Task: estimate the r2SCAN meta-GGA result for a freestanding 0.78-nm-diameter nanowire oriented along the [110] direction of Al3Sc (Pm-3m) (16 atoms per unit cell, composition Al12Sc4) (remark: not checked against measurements; magnetic here, unlike the bulk, perhaps spuriously).
Answer: excess energy with respect to bulk at 0 K 0.846 eV/atom and surface excess energy based on nominal area at 0 K 1.54 J m-2

Q: What does RPBE on rescaled r2SCAN geometries give for an isolated 1.17 nm thick (11-20) slab of WC (P-6m2) (thickness of 8 atomic planes) (remark: not checked against measurements)?
A: The excess energy with respect to bulk at 0 K is 0.398 eV/atom and the surface excess energy based on nominal area at 0 K is 3.51 J m-2.

Q: What does PBEsol on rescaled r2SCAN geometries give for a free-standing 0.79 nm diameter [100] nanowire of NiAl (Pm-3m) (12 atoms per repeat, as Al6Ni6) (remark: not checked against measurements)?
A: The excess energy with respect to bulk at 0 K is 0.858 eV/atom and the surface excess energy based on nominal area at 0 K is 2.32 J m-2.

Q: What does DFT (PBEsol) give for a freestanding 1.27-nm-diameter nanowire oriented along the [100] direction of CoAl (Pm-3m) (32 atoms per unit cell, composition Al16Co16) (remark: not checked against measurements)?
A: The excess energy with respect to bulk at 0 K is 0.624 eV/atom and the surface excess energy based on nominal area at 0 K is 2.83 J m-2.